First-principles data

A vacancy of N in wurtzite AlN (space group P63mc) (charge -2, spin 1/2, about Cs symmetry, nucleus: Al with 3 N at 2.02 to 2.04 Å, with the most spin) was studied in r2SCAN on HSE06 geometries, where its ²⁷Al quadrupolar coupling constant equals 1.87 MHz and its site spin magnetisation (Voronoi-cell integration) equals 0.219 electrons.

An oxygen vacancy neighboring carbon incorporated on the oxygen sublattice in sapphire (Al$_2$O$_3$) (charge +1, spin 1/2, about C1 symmetry, nucleus: Al with 5 O at 1.88 to 2.02 Å and 1 C at 1.99 Å, 1.99 Å from the atom with the most spin) was studied in r2SCAN on HSE06 geometries, where its ²⁷Al quadrupolar coupling constant equals -6.67 MHz and its site spin magnetisation (Voronoi-cell integration) equals 0.029 electrons.